ordered K$_{0.5}$Rb$_{0.5}$TlO (Cm, No. 8), -0.8% biaxial strain in the (010) plane by PBEsol+D3 → elastic strain energy 0.494 meV atom⁻¹, average of the two in-plane principal stresses (tension taken as positive) -0.439 GPa
ordered Mg$_{0.4}$Cd$_{0.2}$Zn$_{0.4}$Te (I$\bar{4}$m2, No. 119) by MS-PBEl → conduction-band effective mass 0.14 m₀
RbNaLi2Se2 (P4mm) by PBEsol → bulk modulus B$_{0}$ 23 GPa
ScRhZnCd3 (R3m) by PET-OMAD-S (machine-learned potential) → volume 17.6 A^3/atom
AlTiPt6 (P4/mmm) by HSE06 → minimum optical phonon frequency ω$_{min}$ at the Γ point (imaginary modes negative) 84.86 cm⁻¹
ZrTi$_{2}$Mo (P4/mmm, No. 123) by PET-OMat-S (machine-learned potential) (remark: doubtful: the cell is unstable against strain in DFT) → bulk modulus B$_{0}$ 104 GPa
RaAuSF (P4/nmm, No. 129), on the lattice of RaAgSF by HSE06 → calculated E$_{g}$ 1.21 eV
cubic GeTe (Fm-3m) by MACE-MPA-0 (machine-learned potential) → E$_{f}$ -0.10 eV/atom; vs experimental value: GeTe (R3m): formation enthalpy -33.5 kJ/mol